Simulation summary

| compound | symmetry | system | functional | mean phonon thermal conductivity κph at a temperature of 300 K [W/m·K] | isotopically pure lattice thermal conductivity κ_pure at room temperature, averaged over x, y and z [W/m·K] |
|---|---|---|---|---|---|
| AlB4N5 | Imm2 | at 3 gigapascals | PET-OMat-S (machine-learned potential) | 160.3 | 180.2 |